Simulation summary

bare Ru(0001) versus amorphous TiO2 with 4.1 OH per nm², initial uptake of tricarbonyl(trimethylenemethane)ruthenium after the inhibitor trimethoxy(propyl)silane (100 Pa; a full layer wherever it stays), precursor at 10 Pa by transition-state theory on optB88-vdW//r²SCAN+rVV10 (no better than guessing on published processes) (remark: r2SCAN+rVV10 missed its lab check on sticking probabilities; first steps on ideal surfaces, not a film's selectivity; one patch of a glass that a learned potential made; this approach missed its lab check on selectivity; uptake on Ru(0001) may be too high; uptake on TiO2 may be too high) → log10 of the Ru(0001)/TiO2 uptake rate ratio at 150 °C 6.6, log10 of the Ru(0001)/TiO2 uptake rate ratio at 250 °C 5.3, log10 of the Ru(0001)/TiO2 uptake rate ratio at 350 °C 4.4